Simulation summary

1. O2 dissociation (O2* → 2 O*) on Ir(111) with 3.1 preadsorbed acac ligands per nm², 1.61 nm² cell, acac: acetylacetonate: optB88-vdW//rev-vdW-DF2 (remark: not checked against measurements; the layer rearranges into a lower form than its reference; an adsorbed state may be short-lived; the layer has a lower arrangement that the search missed; the search may have missed a lower arrangement of the layer) reaction energy (each species adsorbed separately) -2.23 eV